First-principles data

amorphous Si₃N₄ with 4.3 NH₂ and 4.3 NH per 100 Å² of surface, C6H6 adsorbed, 1.16 nm² supercell by r²SCAN+rVV10 (remark: one patch of a glass that a learned potential made; the slab has a lower form) => shortest distance from the molecule's C to the surface's H 2.60 Å, net Bader charge of the adsorbed molecule -0.01 e